Calculated properties

With r²SCAN, we obtain for monoclinic H1 Se2 Y1 [P2_1/m, monoclinic] a heat of formation of -1.4 eV atom⁻¹.
With G0W0 from r2SCAN, we obtain for HfZr2Se4S2 [P-3m1] (start: r²SCAN) a lowest direct r2SCAN+G0W0 bandgap of 2.03 eV and a G₀W₀/r²SCAN gap difference E_g(direct) − E_g(fundamental) of 0.63 eV.
Calculations on Rb5Pb2Cr4O8 [Cm] with r2SCAN+rVV10 yield an atomic volume of 23 Å³ per atom.
Calculations on rhombohedral Sb2 Se2 Te1 [R3m, rhombohedral] with HSE06 yield a calculated VBM–CBM gap of 0.6 eV.